First-principles data

diamond-cubic germanium in Fd3̄m, C(Ge)-Vac(Ge) pair, at the measured lattice, charge -2, spin 1, about Cs symmetry, nucleus: Ge with 1 C at 1.99 Å and 3 Ge at 2.48 to 2.51 Å, 1.99 Å from the atom with the most spin, mean of 3 alike; HSE (remark: the isotropic part lacks core polarization); isotropic ⁷³Ge hyperfine coupling a: 6.37 MHz; axial ⁷³Ge hyperfine coupling b (A∥ = a + 2b): -0.25 MHz